PBEsol run on MgZn5O6 in P3m1, +2% biaxial strain in the (0001) plane, other dimensions held finished: mean distance to the nearest neighbour = 2.001 Å, shortest distance from O to its first shell of neighbours = 1.992 Å, longest distance from O to its first shell of neighbours = 2.010 Å